Computed values

| Compound | System | Theory | Remark | r<sub>min</sub>(Co–O), charge state q = -5 [Å] | Distance of the Co atom from the lattice site, charge -5 [Å] |
|---|---|---|---|---|---|
| ferroelectric orthorhombic HfO<sub>2</sub> | cobalt-on-hafnium substitution (CoHf) | r2SCAN meta-GGA | this charge state isn't settled | 1.88 | 1.33 |